First-principles data

Within r2SCAN, tetragonal hafnium fluoride is found to have a theoretical Eg (direct) of 6.62 eV and a theoretical Eg^SOC of 6.60 eV. As measured, CdSe0.5Te0.5 (alloy, wurtzite, P63mc) has a zone-centre LO phonon of 194 cm⁻¹ (single crystal, 300 K, CdSe-like mode, average of A1 and E1, far-infrared reflectivity). Within r2SCAN+rVV10, Cd2TeSe (R3m, #160) is found to have a frequency of the highest phonon mode of 196 cm^-1, a highest LO phonon frequency at Γ of 196 cm^-1, an average phonon frequency ⟨ω⟩ of 111 cm^-1, a Debye temperature θD from the average phonon frequency of 213 K, a max. phononic bandgap width of 8 cm^-1 and a zero-point vibrational energy of 20.6 meV per atom. Ba7In(BO3)6 (R-3, #148) was studied in r2SCAN (remark: without LO-TO splitting), where its maximum zone-center phonon frequency (no LO-TO splitting) equals 1243 cm^-1. Within r2SCAN+U, Li2CrF6 (P21/c, #14) is found to have a root-mean-square displacement of fluorine atoms along a at 298 K of 0.110 Å, a r.m.s. amplitude of vibration of fluorine parallel to the b axis at 298 K of 0.110 Å and a r.m.s. amplitude of thermal vibration of F along the c-axis at T = 298 K of 0.104 Å. Electrons in the conduction band of Ba2Sr(BO3)2 (C2/m, #12) was studied in r2SCAN with spin–orbit coupling, where its peak relaxation-time-normalized power factor at 300 K equals 3.6 ×10¹⁰ W/(m K² s), its peak relaxation-time-normalized power factor at 600 K equals 9.8 ×10¹⁰ W/(m K² s) and its peak relaxation-time-normalized power factor at 900 K equals 17 ×10¹⁰ W/(m K² s). langasite-type Ba3Zn3(TeO6)(PO4)2 was studied in r2SCAN, where its C11 equals 117 GPa, its C12 equals 56.1 GPa, its C13 equals 75.4 GPa, its C33 equals 172 GPa, its C44 equals 46.1 GPa and its C14 equals 4.0 GPa. Within HSE06 with spin–orbit coupling, hole transport in Ba4SrF10 (I4/m, #87) (remark: The holes are so heavy that they may hop rather than move in bands, which the calculation assumes) is found to have a 600 K Seebeck coefficient when doped to 1e+18 carriers per cubic centimeter of 888 uV/K, a 600 K Seebeck coefficient when doped to 1e+19 carriers per cubic centimeter of 690 uV/K, a 600 K Seebeck coefficient when doped to 1e+20 carriers per cubic centimeter of 491 uV/K and a 600 K Seebeck coefficient when doped to 1e+21 carriers per cubic centimeter of 293 uV/K. Within r2SCAN+rVV10, Cs4SrI6 (R-3c, #167) is found to have an avg. on-site spring constant k of Cs of 23 N/m, an avg. on-site spring constant k of Sr of 69 N/m and an avg. on-site spring constant k of I of 30 N/m. Within r2SCAN+U and HSE06, Nb4VO12 (P1, #1) is found to have a ν of the strongest IR band of 508 cm^-1, a highest infrared intensity among the vibrational modes of 2300 km/mol, a summed IR intensity ΣI_IR of 33730 km/mol and a maximum polar-mode LO frequency ωLO of 976 cm^-1. Ba4Sn3O10 (I4/mmm, #139) was studied in HSE06, where its optical permittivity ε_opt equals 3.99, its refr. index equals 2.00, its birefringence equals 0.007, its reflectivity below the band gap equals 0.111 and its electronic dipole polarizability equals 30.5 Å³ per formula unit. Electrons in TiNbSbO6 (P-1) was studied in r2SCAN with spin–orbit coupling, where its 900 K Seebeck coefficient when doped to 1e+18 carriers per cubic centimeter equals -844 uV/K, its 900 K Seebeck coefficient when doped to 1e+19 carriers per cubic centimeter equals -646 uV/K, its 900 K Seebeck coefficient when doped to 1e+20 carriers per cubic centimeter equals -448 uV/K and its 900 K Seebeck coefficient when doped to 1e+21 carriers per cubic centimeter equals -248 uV/K. Within PBEsol, NbMnFe4 (F-43m) is found to have a minority-spin electron-phonon coupling constant λ of 0.49 and a transport e-ph coupling strength of minority-spin electrons of 0.48. Ag4CuF5 (I4/m, #87) was studied in r2SCAN, where its net spin moment equals 0.0 μB/atom. HgCd2O3 (Imm2, #44) was studied in r2SCAN with spin–orbit coupling (remark: The undoped crystal's own electrons and holes change the coefficient by 10 μV/K or more up to 10²⁰ per cm³ at 300 K, up to 10²⁰ at 600 K and up to 10²¹ at 900 K, and the second set's often at heavier doping and lower temperature too. Those values, of which some even have their sign reversed, hang on the gap, and on giving electrons and holes the same relaxation time. r2SCAN usually makes a gap too narrow. HSE06 gives these bands a gap of 0.29 eV), where its thermoelectric power of the undoped crystal at 300 K with density-of-states scattering equals -173 uV/K, its thermoelectric power of the undoped crystal at 600 K with density-of-states scattering equals -115 uV/K and its thermoelectric power of the undoped crystal at 900 K with density-of-states scattering equals -94 uV/K. Within r2SCAN, Ca2PbO4 (Pbam) is found to have an optical permittivity ε_opt of 4.27, an ionic dielectric constant of 9.37, a refr. index of 2.07, a birefringence of 0.100, a reflectivity below the band gap of 0.121 and an electronic dipole polarizability of 12.0 Å³ per formula unit. Hole transport in TlZrF5 (P21/c, #14) was studied in r2SCAN with spin–orbit coupling, where its peak relaxation-time-normalized power factor at 300 K equals 8.1 ×10¹⁰ W/(m K² s), its peak relaxation-time-normalized power factor at 600 K equals 13 ×10¹⁰ W/(m K² s) and its peak relaxation-time-normalized power factor at 900 K equals 15 ×10¹⁰ W/(m K² s).